Computed values

r2SCAN+rVV10 run on copper diselenide (101)/CuScS₂ (112̄0) (remark: this method failed a lab check: work of separation) finished: work of separation per unit area = 0.833 J/m2